Within TASK on r²SCAN geometries, Si3Ge (P-4m2) with C on 3.12% of the Ge sites (3.8×10²⁰ cm⁻³) (ordered alloy, periodic array of neutral dopants, at the undoped r2SCAN lattice, no spin-orbit coupling) (remark: not checked against measurements) is found to have an impurity potential seen by electrons 0.21 eV from E_C at a crystal momentum transfer of 0.57 Å⁻¹ (rms matrix element × V_cell) of 31 eV Å³. Within LAK on r²SCAN geometries, Al-doped In2O3 (Ia-3, 9.5×10²⁰ cm⁻³, 3.12% of In sites substituted) (periodic array of neutral dopants, site beside 6 O, at the undoped r2SCAN lattice, site symmetry -3, no spin-orbit coupling) (remark: not checked against measurements; another form is close in energy, and other methods may prefer it) is found to have an impurity potential seen by electrons 1.21 eV from E_C at a crystal momentum transfer of 0.62 Å⁻¹ (rms matrix element × V_cell) of 22 eV Å³. Within LAK on r²SCAN geometries, C-substituted SiGe (F-43m, 3.12% C occupancy on the Si site, 7.3×10²⁰ cm⁻³) (ordered alloy, periodic array of neutral dopants, at the undoped r2SCAN lattice, no spin-orbit coupling) (remark: not checked against measurements) is found to have an impurity potential seen by electrons 0.04 eV from E_C at a crystal momentum transfer of 0.57 Å⁻¹ (rms matrix element × V_cell) of 6 eV Å³. Within HSE06 on r²SCAN geometries, 4H-SiC (space group P6₃mc) in which P replaces 2.08% of the C atoms (1.0×10²¹ cm⁻³) (periodic array of neutral dopants, site beside 4 Si (hexagonal), at the undoped r2SCAN lattice, site symmetry 3m, no spin-orbit coupling) (remark: not checked against measurements; another form is close in energy, and other methods may prefer it) is found to have an impurity potential seen by electrons 0.00 eV from E_C at a crystal momentum transfer of 1.18 Å⁻¹ (rms matrix element × V_cell) of 55 eV Å³. InAs (F-43m) with Bi on 6.25% of the As sites (1.1×10²¹ cm⁻³) (periodic array of neutral dopants, at the undoped r2SCAN+rVV10 lattice, no spin-orbit coupling) was studied in HSE06 on r²SCAN geometries (remark: not checked against measurements), where its impurity potential seen by electrons 1.19 eV from E_C at a crystal momentum transfer of 1.03 Å⁻¹ (rms matrix element × V_cell) equals 27 eV Å³. SnO2:F (P42/mnm, 2.08% of the O sublattice, [F] = 1.1×10²¹ cm⁻³) (periodic array of neutral dopants, at the undoped r2SCAN lattice, no spin-orbit coupling) was studied in DFT (r2SCAN) (remark: not checked against measurements), where its impurity potential seen by electrons 1.50 eV from E_C at a crystal momentum transfer of 0.65 Å⁻¹ (rms matrix element × V_cell) equals 36 eV Å³. Within DFT (r2SCAN), β-Ga2O3 (C2/m) with H on 1.67% of the O sites (9.5×10²⁰ cm⁻³) (periodic array of neutral dopants, site beside 3 Ga (1 of them tetrahedral), at the undoped r2SCAN lattice, site symmetry m, no spin-orbit coupling) (remark: not checked against measurements; another form is close in energy, and other methods may prefer it) is found to have an impurity potential seen by electrons 1.19 eV from E_C at a crystal momentum transfer of 0.67 Å⁻¹ (rms matrix element × V_cell) of 100 eV Å³. Te-substituted GaAs (F-43m, 1.56% Te occupancy on the As site, 3.4×10²⁰ cm⁻³) (periodic array of neutral dopants, at the undoped r2SCAN lattice, no spin-orbit coupling) was studied in TASK on r²SCAN geometries (remark: not checked against measurements), where its impurity potential seen by electrons 0.43 eV from E_C at a crystal momentum transfer of 0.96 Å⁻¹ (rms matrix element × V_cell) equals 32 eV Å³. ZnO (P63mc) with Mg on 6.25% of the Zn sites (2.6×10²¹ cm⁻³) (periodic array of neutral dopants, at the undoped r2SCAN lattice, no spin-orbit coupling) was studied in HSE06 on r²SCAN geometries (remark: not checked against measurements), where its impurity potential seen by electrons 1.05 eV from E_C at a crystal momentum transfer of 0.60 Å⁻¹ (rms matrix element × V_cell) equals 23 eV Å³. Within TASK on r²SCAN geometries, Bi-substituted SiGe (F-43m, 3.12% Bi occupancy on the Ge site, 7.3×10²⁰ cm⁻³) (ordered alloy, periodic array of neutral dopants, at the undoped r2SCAN lattice, no spin-orbit coupling) (remark: not checked against measurements) is found to have an impurity potential seen by electrons 0.04 eV from E_C at a crystal momentum transfer of 0.57 Å⁻¹ (rms matrix element × V_cell) of 40 eV Å³. Sn-doped In2O3 (Ia-3, 4.8×10²⁰ cm⁻³, 1.56% of In sites substituted) (periodic array of neutral dopants, site beside 6 O, at the undoped r2SCAN lattice, site symmetry -3, no spin-orbit coupling) was studied in TASK on r²SCAN geometries (remark: not checked against measurements; another form is close in energy, and other methods may prefer it), where its impurity potential seen by electrons 0.99 eV from E_C at a crystal momentum transfer of 0.54 Å⁻¹ (rms matrix element × V_cell) equals 67 eV Å³. P-doped 3C-SiC (F-43m) with 3.7% of the C sites substituted (1.8×10²¹ cm⁻³) (periodic array of neutral dopants, at the undoped r2SCAN lattice, no spin-orbit coupling) was studied in HSE06 on r²SCAN geometries (remark: not checked against measurements), where its impurity potential seen by electrons 0.89 eV from E_C at a crystal momentum transfer of 0.96 Å⁻¹ (rms matrix element × V_cell) equals 46 eV Å³.